Computed values

| Crystal | System | Theory | Remark | Result |
|---|---|---|---|---|
| the gas-phase ligand exchange GaH2(CH3) + SiH4 → GaH3 + SiH3CH3 | - | PW6B95-D3(BJ)//ωB97X-D3(BJ) | not checked against measurements | reaction enthalpy at 298 K -7.2 kJ/mol |
| the gas-phase ligand exchange Ta(CH3O)5 + AlCl3 → Ta(CH3O)4Cl + Al(CH3O)Cl2 | - | r2SCAN-D4//ωB97X-D3(BJ) | not checked against measurements | reaction enthalpy at 298 K -16.6 kJ/mol |
| vapor-phase ligand metathesis of GaF₃ with SiCl₄ giving GaClF₂ and SiCl₃F | - | r2SCAN-D4//ωB97X-D3(BJ) | not checked against measurements | reaction enthalpy at 298 K -87.5 kJ/mol |
| the gas-phase protolysis SiCl(CH3)(OCH3)2 + CH3OH → SiCl(OCH3)3 + CH4 | - | r2SCAN-D4//ωB97X-D3(BJ) | - | reaction enthalpy at 298 K -113.0 kJ/mol |
| vapor-phase ligand metathesis of YCl₃ with SiH(CH₃)₃ giving YHCl₂ and SiCl(CH₃)₃ | - | r2SCAN-D4//ωB97X-D3(BJ) | not checked against measurements | reaction enthalpy at 298 K 121.0 kJ/mol |
| reaction of WOCl₄ with HBr to form WOBrCl₃ and HCl in the gas phase | - | ωB97M-V//ωB97X-D3(BJ) | this method missed its lab check on transition metals' reaction enthalpies | reaction enthalpy at 298 K 1.6 kJ/mol; Gibbs energy of reaction at 100 °C and 1 bar -2.2 kJ/mol; Gibbs energy of reaction at 200 °C and 1 bar -3.2 kJ/mol; Gibbs energy of reaction at 300 °C and 1 bar -4.1 kJ/mol; Gibbs energy of reaction at 400 °C and 1 bar -5.1 kJ/mol |
| gas-phase oxidative addition Rh(hfac)(CO) + SiH₂Cl₂ → RhH(SiHCl₂)(hfac)(CO) | hfac: hexafluoroacetylacetonate | PW6B95-D3(BJ)//ωB97X-D3(BJ) | the same calculation in ωB97M-V missed its lab check on transition metals' reaction enthalpies | reaction enthalpy at 298 K -169.0 kJ/mol |
| reaction of SiHCl₂NH₂ with NH₃ to form SiCl₂(NH₂)₂ and H₂ in the gas phase | - | ωB97M-V//ωB97X-D3(BJ) | - | reaction enthalpy at 298 K -69.3 kJ/mol; Gibbs energy of reaction at 100 °C and 1 bar -53.6 kJ/mol; Gibbs energy of reaction at 200 °C and 1 bar -50.2 kJ/mol; Gibbs energy of reaction at 300 °C and 1 bar -47.1 kJ/mol; Gibbs energy of reaction at 400 °C and 1 bar -44.4 kJ/mol |
| the gas-phase protolysis TaBr4F + HF → TaBr3F2 + HBr | - | PBE0-D3(BJ)//ωB97X-D3(BJ) | the same calculation in ωB97M-V missed its lab check on transition metals' reaction enthalpies | reaction enthalpy at 298 K -32.9 kJ/mol |
| the gas-phase oxidative addition Ru(C6H6) + CH4 → RuH(C6H6)(CH3) | - | PW6B95-D3(BJ)//ωB97X-D3(BJ) (ωB97X-V for some structures) | the same calculation in ωB97M-V missed its lab check on transition metals' reaction enthalpies | reaction enthalpy at 298 K -63.4 kJ/mol |
| gas-phase protolysis NbCp(CO)4 + HI → NbI(CO)4 + CpH | - | PW6B95-D3(BJ)//ωB97X-D3(BJ) | the same calculation in ωB97M-V missed its lab check on transition metals' reaction enthalpies | reaction enthalpy at 298 K 104.7 kJ/mol |
| silyl-transfer reaction VCl₄ + Si₂H₆ → V(SiH₃)Cl₃ + SiH₃Cl in the gas phase | - | ωB97M-V//ωB97X-D3(BJ) | not checked against measurements | reaction enthalpy at 298 K -0.3 kJ/mol; Gibbs energy of reaction at 100 °C and 1 bar -6.3 kJ/mol; Gibbs energy of reaction at 200 °C and 1 bar -7.3 kJ/mol; Gibbs energy of reaction at 300 °C and 1 bar -8.2 kJ/mol; Gibbs energy of reaction at 400 °C and 1 bar -9.0 kJ/mol |
| the gas-phase protolysis Mo((CH3)3CN)2(N(CH3)2)2 + CH3OH → Mo((CH3)3CN)2(N(CH3)2)(CH3O) + HN(CH3)2 | - | r2SCAN-D4//ωB97X-D3(BJ) | the same calculation in ωB97M-V missed its lab check on transition metals' reaction enthalpies | reaction enthalpy at 298 K -29.9 kJ/mol |
| gas-phase protolysis Cu(acac)2 + CH3CH(CH3)OH → Cu(CH3CH(CH3)O)(acac) + Hacac | Hacac: acetylacetone (enol), acac: acetylacetonate | PBE0-D3(BJ)//ωB97X-D3(BJ) | the same calculation in ωB97M-V missed its lab check on transition metals' reaction enthalpies | reaction enthalpy at 298 K 91.7 kJ/mol |
| the gas-phase oxidative addition Ir(Me-amd)(CO) + Si2H6 → Ir(Me-amd)(SiH3)2(CO) | Me-amd: N,N'-dimethylacetamidinate | PBE0-D3(BJ)//ωB97X-D3(BJ) | the same calculation in ωB97M-V missed its lab check on transition metals' reaction enthalpies | reaction enthalpy at 298 K -286.7 kJ/mol |
| vapor-phase ligand metathesis of Ti(CH₃)Cl₃ with Al(C₂H₅)₃ giving Ti(C₂H₅)Cl₃ and Al(C₂H₅)₂(CH₃) | - | CCSD(T)//ωB97X-D3(BJ) | not checked against measurements | reaction enthalpy at 298 K -16.4 kJ/mol |